Computed values

An O atom (bonded to 1 In, 1 Ga and 2 Zn at 1.86 to 2.13 Å) in amorphous mixed oxide of indium, gallium and zinc in the atomic proportions 4:2:3 (quenched sample no. 6, free of defects) was studied in r2SCAN (remark: such values missed their lab check; a learned potential made the glass; the sign means little, as η is near 1), where its C_Q (e²qQ/h) of ¹⁷O equals 2.51 MHz and its EFG tensor asymmetry equals 0.96.

Within RPBE//rev-vdW-DF2, the reaction Mo(HCl)NCl* → MoNCl* + HCl* on Mo/N-terminated β-Mo2N(001) (remark: this method puts whole depositions too far uphill) is found to have a reaction energy E$_{rxn}$, non-interacting separate adsorbates of 0.01 eV.

Within rev-vdW-DF2, the reaction Al(C2H5)3* → Al(C2H5)2* + C2H5* on Al/Ni-terminated NiAl(110) precovered with 5.3 C2H5 per nm² (supercell area of 0.94 nm²) (remark: this method missed its lab check on clean surfaces' barriers; counts from the reactant's rearranged layer; the top may be too high, as its layer is in a higher form than the reactant's; it binds differently on the clean surface) is found to have a difference in gas-referenced transition-state energy between the covered and clean surfaces (covered − clean) of 2.13 eV.

Within ωB97M-V//ωB97X-D3(BJ), the gas-phase dissociation InH2(hmds)⁻ → InH(hmds) + H⁻ (hmds: bis(trimethylsilyl)amido) (remark: not checked against measurements) is found to have a dissociation energy (T = 0 K) of 3.10 eV.

Within HSE06-D3(BJ)//r2SCAN+rVV10, WCl5 adsorbed on a full inhibitor layer of (dimethylamino)trimethylsilane (bound by SiMe3(NMe2) + H* → SiC3H9* + C2H7N; 2.7 per nm²) on non-crystalline Al$_{2}$O$_{3}$ with 7.2 surface OH groups per square nanometer (surface cell area 1.11 nm²) (remark: not checked against measurements; one patch of a glass that a learned potential made; the slab has a lower form) is found to have a non-dissociative adsorption energy (negative if bound) of -0.87 eV.

Within DD-PBE0 on HSE06 geometries, Se on Si's site next to a vacancy of Si in diamond cubic Si (Fd-3m) (charge -1, spin 1/2, about Cs symmetry, nucleus: Si with 4 Si at 2.36 Å, 4.05 Å from the atom with the most spin, mean of 2 alike) (remark: sensitive to the k-mesh) is found to have a N↑ − N↓ in the atom's Voronoi cell of 0.018 electrons.

the second transition state in the aqueous cleavage of the Si-H bond of SiH2(GeH3)-H (a cluster model of SiGe) by F⁻ (3 further explicit waters, etchant at 1 mol/L, associative path; at this point: Si-H breaks and H transfer) was studied in ωB97M-V/SMD//B3LYP-D4, where its Si(central)–H(leaving) Wiberg index equals 0.21, its IAO charge on the central Si atom equals 0.85 e and its leaving-hydrogen IAO charge equals -0.24 e.

Within r2SCAN, an O atom (bonded to 2 In and 1 Zn; 3.76 Å from the defect) at interstitial H (charge -1; as a hydroxyl; nearest metals Ga at 2.3 Å, Zn at 2.5 Å, In at 2.7 Å, In at 2.8 Å and Zn at 2.8 Å) in amorphous mixed oxide of indium, gallium and zinc in the atomic proportions 2:1:1 (remark: such values missed their lab check; a learned potential made the glass; it may ionize in a larger cell; metals trap two of the electrons, and in HSE06 such forms are almost never as stable as charge +1; includes a lasting rearrangement of the glass) is found to have a C_Q (e²qQ/h) of ¹⁷O of 5.50 MHz and an EFG tensor asymmetry of 0.83.

Within r2SCAN+rVV10, EtCOOH adsorbed on bare Co(0001) (1.19 intact molecules per nm²) is found to have an adsorbate net charge from Bader analysis of -0.08 e, a Φ(with adsorbate) − Φ(without adsorbate) of -1.36 eV and an absolute value of the Hirshfeld magnetic moment on the adsorbate of 0.04 μ_B.

Within PBEsol, a suspended 1.26 nm diameter [111]-oriented nanowire of AlCo (Pm$\bar{3}$m) (54 atoms per unit cell, composition Al$_{27}$Co$_{27}$) (remark: functionals differ widely on its moments) is found to have a density of states at the Fermi level of 0.537 states/(eV atom).

Within optB88-vdW//rev-vdW-DF2, the surface reaction Ti(NH)Br$_{2}$_ads → TiNBr$_{2}$_ads + H_ads on TiN(100), N/Ti termination (remark: this method puts whole depositions too far uphill) is found to have a reaction energy E$_{rxn}$, non-interacting separate adsorbates of 0.64 eV.

the solution-phase step [Hg(NH$_{3}$)$_{4}$]²⁺ + NH$_{3}$ → [Hg(NH$_{3}$)$_{5}$]²⁺ (solvent: water) was studied in PBE0-D3(BJ)/SMD//B3LYP-D4 with 12 explicit outer waters (remark: the same calculation in ωB97M-V/SMD missed its lab check; the method's mean absolute error on like measurements is 2.2 log units), where its common logarithm of the equilibrium binding constant at 25 °C equals -0.6.